Calculated properties

formula  symmetry  system  method  elastic constant C44 [GPa]  Poisson's ratio (Hill average)  longitudinal speed of sound in a polycrystal [km/s]  transverse speed of sound in a polycrystal [km/s]  elastic Debye temperature [K]
Ba₂SrZr₂HfO₉  P-3m1  -  SevenNet-0 (machine-learned potential)  95.60  0.262  6.574  3.735  501.2
Co3RhNi2  P3m1  -  MACE-MPA-0 (machine-learned potential)  94.24  0.279  6.086  3.370  492.3
CoAu5  P4/mmm  -  MACE-MPA-0 (machine-learned potential)  32.31  0.413  3.194  1.228  161.3
In₅C₃N  P6₃mc  -  PBEsol  49.98  0.296  5.101  2.747  358.5
CaLaAg  I4mm  on the lattice of CaLaZn  SevenNet-l3i5 (machine-learned potential)  15.15  0.321  3.187  1.637  174.0
CrRh12Zn3  P4/mmm  -  PET-OMat-S (machine-learned potential)  120.3  0.309  5.372  2.825  391.3
Ti₄GaC₂O  P-6m2  -  MACE-MPA-0 (machine-learned potential)  67.28  0.259  7.134  4.070  590.5
HfRh2Cu  P4/mmm  -  PET-MAD-S 1.6 (machine-learned potential)  110.9  0.303  5.118  2.721  370.8